Computed values

formula	space group	system	method	κl,avg (T = 300 K, grain size 20 nm, BTE/r2SCAN, mass of one species altered) [W/m·K]
AlC2P	I-42d	temperature: 300, grain: 20, mass of: P, mass: 14.8	Boltzmann equation in r²SCAN, with P's mass set to 14.8	18.86
delafossite copper aluminum dioxide	R-3m	temperature: 300, grain: 20, mass of: Cu, mass: 23.0	Boltzmann equation in r²SCAN, with Cu's mass set to 23	19.11
Mg3ZnO4	Pm-3m	temperature: 300, grain: 20, mass of: Zn, mass: 24.3	Boltzmann equation in r²SCAN, with Zn's mass set to 24.3	13.26
GaAl(BO3)2	R-3	temperature: 300, grain: 20, mass of: Ga, mass: 27.0	Boltzmann equation in r²SCAN, with Ga's mass set to 27	13.29